DFT results

crystal & symmetry & system & functional & remark & result \\
\hline
AgW5 & #65 & (010) facet, 13.9 Å slab & HISS & - & calculated band gap 0.00 eV \\
In4SnTe5 & #139 & (110) facet, 12.4 Å slab & HSE12s & doubtful: it includes the strain energy of another functional's geometry & surface formation energy 0.17 J/m2 \\